- AuInSb (P3m1, no. 156): r2SCAN+SOC DOS near EF (about ±0.2 eV) 0.516 states/eV per atom, average electron speed at the Fermi level 9.720 10⁵ m/s
- Ba3In2Ge4 (C2/m, no. 12), Sb_Ge (next to 3 In), 1 in every 12 substituted: r2SCAN meta-GGA a-axis length 13.37 Å, cell length b 4.517 Å, c 9.478 Å, average bond length at the dopant site (3 nearest neighbors) 2.983 Å, relative change in volume per atom 1.583 %
- Cs2InCrI6 (Fm-3m, no. 225), neutral V_Cs, 40 atoms/cell: r2SCAN+rVV10 (remark: not the ground state; doubtful: the moment doesn't fit the electron count, so bands are partly filled on this k-mesh) cell spin magnetic moment 12.04 Bohr magnetons, largest single-site spin moment (m_max) 3.274 Bohr magnetons
- Ti2Mo3S10 (Cm, no. 8): r2SCAN+D3(BJ) DOS near EF (about ±0.4 eV) 0.298 states/eV per atom
- Fe2Co2PtNi(11-20) slab (P-3m1, no. 164), 8.1 Å slab: HISS (remark: doubtful: the cells may be in different spin or electronic states, so their differences needn't come from the stated change) net spin moment 1.98 Bohr magnetons per atom
- YFBr2, freestanding sheet: r2SCAN+rVV10 ionization potential (IP) 7.78 eV
- Hf2Ti4BiSb (P-1, no. 2): r2SCAN meta-GGA average bond length from Bi to its 9 closest atoms 2.937 Å
- AgAlSeS (I212121): HSE06 hybrid DFT enthalpy of formation -0.83 eV/atom
- SrLa2O4 (Cmcm, no. 63), Ba_La, Ba doping level: 12.5%: TASK cell spin magnetic moment 1.002 Bohr magnetons
- CsSnF2Br(010) slab (Cm, no. 8), 10.7 Å slab: HSE12s theoretical Eg (direct) 4.040 eV
- Sc2PdAg (P4/mmm, no. 123): r2SCAN meta-GGA a-axis length 3.351 Å, c 6.733 Å
- Pd3Cu3Sn2 (Pmmm, no. 47): r2SCAN meta-GGA DOS near EF (about ±0.4 eV) 0.390 states/eV per atom
- Mg3BN3 (P4/mmm, no. 123), neutral B_i, 56 atoms/cell: HSE06 hybrid DFT theoretical gap between the highest occupied and lowest unoccupied levels 1.004 eV, cell spin magnetic moment 1 Bohr magnetons, largest single-site spin moment (m_max) 0.071 Bohr magnetons
- GaAl2B2As5 (R3m), (11-20) surface, 7.5 Å film: r2SCAN meta-GGA electron affinity χ 4.24 eV
- Au2Cu8Ge, (100) slab, roughly 13 angstroms thick, using the ordered phase's crystallographic axes, outermost gold atoms replaced by mercury: r2SCAN meta-GGA DOS near EF (about ±0.2 eV) 0.360 states/eV per atom
- Pd3AgCu2Au2In4 (P3m1, no. 156): AM05 (remark: doubtful: it includes the strain energy of another functional's geometry) enthalpy of formation -0.21 eV/atom